First-principles data

According to HSE06, the (100) surface plane of KAgInCl6 in C2 (10.4 Å thin film) has a density of electronic states g(E) within roughly 0.2 eV on either side of the Fermi level of 0.488 states/eV per atom.

At the HSE06 level, a film, in (110) orientation, of YScAuAg (≈10 Å thick, Ag → Cu substitution at the outermost Ag sites) shows a density of electronic states g(E) within roughly 0.2 eV on either side of the Fermi level of 0.715 states/eV per atom.

According to r2SCAN, the (001) surface plane of ZrIr in Cmcm (4.3 Å thin film) has a density of electronic states g(E) within roughly 0.2 eV on either side of the Fermi level of 0.624 states/eV per atom.

At the MS-PBEl level, the (110) surface plane of ScZr4Ru5 in P4/mmm (9.1 Å thin film) shows a density of electronic states g(E) within roughly 0.2 eV on either side of the Fermi level of 0.861 states/eV per atom.

At the HISS level, the (010) surface plane of Bi3AsSe2 in C2/c (20.7 Å thin film) shows a density of electronic states g(E) within roughly 0.2 eV on either side of the Fermi level of 0.415 states/eV per atom.

At the r2SCAN level, the (001) surface plane of ZrCoGe in Pnma (10.7 Å thin film) shows a density of electronic states g(E) within roughly 0.2 eV on either side of the Fermi level of 0.845 states/eV per atom.

According to PBEsol, a film, in (001) orientation, of NiCu (≈12 Å thick, Cu → Mn substitution at the outermost Cu sites) has a density of electronic states g(E) within roughly 0.2 eV on either side of the Fermi level of 0.994 states/eV per atom, a spin polarisation near the Fermi level of -32.49 % and a maximum spin magnetic moment on a single atom of 3.796 μ_B.

According to r2SCAN+D3(BJ), the (100) surface of MgAg2Cu in I4/mmm (10.0 Å film) has a density of electronic states g(E) within roughly 0.2 eV on either side of the Fermi level of 0.326 states/eV per atom.